DFT results

## B replacing Si at the (103)[010] STGB in C11b WSi2, solute coverage of one atom per 1.00 nm²
PBEsol results
remark: not checked against measurements
energy change on moving the solute from a substitutional site in bulk WSi2 to the most stable segregation site: -0.21 eV

## S substituting for Si at the coincidence interface of tetragonal WSi2(110) with Ti-terminated TiN(111), one solute atom per 0.71 nm², matched at 4:9 surface cells, rotated by 0.2°, TiN strained by 1.2% and 0.4%
r²SCAN results
remark: not checked against measurements; an idealized interface, with no sites tried inside the TiN
energy change on moving the solute from a substitutional site in bulk WSi2 to the most stable segregation site: -1.59 eV